Calculated properties

compound; system; method; remark; l = 0 component of the spin population in the atom's PAW augmentation sphere [electrons]
low-density a-InGaZnO₄ (ρ = 4.75 g/cm³); "H atom (neighbours Ga at 1.64 Å (which has 3 O), Zn at 1.75 Å (3 O); nearest O at 2.87 and 2.92 Å) at an O vacancy holding one H (charge 0; as H on metal; the missing O was bonded to 1 In, 1 Ga and 1 Zn; nearest metals Zn at 1.7 Å, Ga at 1.9 Å, In at 2.8 Å, Ga at 3.2 Å and Zn at 3.7 Å)"; HSE06 on r²SCAN geometries; "a learned potential made the glass; it may ionize in a larger cell; this form is never the stable one in HSE06"; 0.005